Mg2HfSn(SO4)6 in No. 146
functional: r2SCAN
mass density: 3.27 g/cc
signed distance to the hull of all other phases (positive above): -6 meV/atom
cohesive energy E_c: 4.83 eV/atom

AuSc16Mo7O48(010) in No. 69
functional: r2SCAN
surface energy σ: 0.90 J/m^2

Ni4Al in P4/mmm
functional: r2SCAN+rVV10
shear elastic modulus: 105 GPa
elastic modulus (E): 271 GPa

inverse spinel NiFe2O4 in No. 74
functional: r2SCAN+U
ΔG(*OH): 1.69 eV
OER overpotential: 0.75 V
Gibbs free energy change for converting adsorbed OH to adsorbed O: 1.98 eV

MnFe6Ge6 in No. 191
functional: r2SCAN
maximum on-site magnetic moment: 3.96 Bohr magnetons
μ_0M: 1.13 T
absolute spin polarisation at the Fermi level: 13 %
ferromagnetic stabilization energy relative to the lowest competing magnetic order: 7 meV per magnetic atom

HoBiSe3 in No. 62
functional: r2SCAN+rVV10
formation enthalpy: -1.29 eV/atom

Ca4TeS3 in I4/mmm
functional: HSE06
calculated smallest valence-to-conduction band separation at the same k-point: 3.01 eV

Y4SiTe3 in No. 65
functional: r2SCAN+rVV10
formation enthalpy: -1.49 eV/atom